DFT results

AgCdGaTe₂Se (Cc), (100)-plane biaxial strain: +3% by DFT-PBEsol (remark: doubtful: the gap is so narrow that the bands may be crossed or inverted) => calculated band gap 0.12 eV
KAg₃F₆ (Cmmm) by r2SCAN+D3(BJ) => calculated band gap 0.00 eV
CoFe (Pmma) by HSE12 (remark: not the ground state) => calculated band gap 0.00 eV; vs measured: CoFe (phase not stated): band gap 0 eV (metallic, no gap)
cubic K₂SnCl₆, (001)-plane biaxial strain: +2% by HSE06@PBE => calculated band gap 3.77 eV
Ta₄ReS₁₀ (Cm), lattice parameters set to Ta₄ReSe₁₀ values by DFT-HSE06 => calculated band gap 0.00 eV
Sc₂CuInO₅ (P3m1), at 9 GPa by LAK => calculated band gap 0.00 eV
KZnCdBO3Cl2 (R3), at 0.5 GPa by DFT-HSE06 => calculated band gap 4.73 eV
SrAu2Ga2 (Fddd), on the lattice of SrRh2Ga2 by HSEsol => calculated band gap 0.00 eV